DFT results

cubic tripotassium antimonide
functional: HSE06@PBE
calculated smallest direct gap: 1.353 eV
experimental value: band gap 1.4 eV (cubic, p-type photocathode)